Calculated properties

We ran PBEsol on HSE06 geometries on the vacancy-Ga pair (V$_{Ge}$–Ga$_{Ge}$) in Ge (at the measured lattice, charge -2, spin 1/2, about Cs symmetry, nucleus: Ge with 4 Ge at 2.45 to 2.47 Å, 4.3 Å from the atom with the most spin, mean of 2 alike) (remark: probably depends on the cell's size; sensitive to the k-mesh; the isotropic part lacks core polarization) and found that its isotropic ⁷³Ge hyperfine constant is -5.24 MHz and its ⁷³Ge dipolar hyperfine constant T (A∥ = a$_{iso}$ + 2T) is -1.70 MHz.

When Hg on Ge's site in rutile GeO2 (P42/mnm) (charge -1, spin 1/2, about D2h symmetry, nucleus: Ge with 6 O at 1.78 to 1.93 Å, 3.5 Å from the atom with the most spin, mean of 4 alike) is calculated with DD-PBE0 on HSE06 geometries (remark: the isotropic part lacks core polarization), the isotropic ⁷³Ge hyperfine constant is 1.16 MHz and the ⁷³Ge dipolar hyperfine constant T (A∥ = a$_{iso}$ + 2T) is -0.05 MHz.